## Ge2Sb2Se5 (P-3m1), -1% uniaxial strain along [1-100]
rev-vdW-DF2 results
energy relative to the unstrained cell: 0.515 meV/atom
uniaxial stress, positive in tension: -0.531 GPa